Calculated properties

HF adsorbed on bare Si(100), with buckled dimers (p(2×2)) (coverage 0.85 per nm², intact) was studied in RPA+rSE@PBEsol//r²SCAN+rVV10 (remark: not checked against measurements; at best metastable, as a reacted form is lower in r2SCAN+rVV10), where its adsorption energy (negative if bound) equals -0.31 eV.